First-principles data

When Sc₄CP₂ (Pbam, No. 55) is calculated with DFT (PBEsol), the bulk modulus is 109 GPa.

When LaAgOTe (P4/nmm, No. 129) is calculated with r2SCAN meta-GGA, the bulk modulus is 67 GPa.